[r2SCAN+rVV10] Ir(111)-(2×2)-O (θ = 1/4, fcc sites), Ti atom (bonded to 4 F, and to O of the surface) of intact adsorbed TiF4, coverage 0.98 per nm² (remark: partly dissociated, with a bond stretched by over 18%; a bond of the surface opens): length of the shortest titanium–fluorine bond = 1.76 Å, longest Ti–F bond = 2.08 Å, r(Ti_ads–O_surf) = 1.77 Å, height relative to the topmost heavy atom of the surface before adsorption = 1.7 Å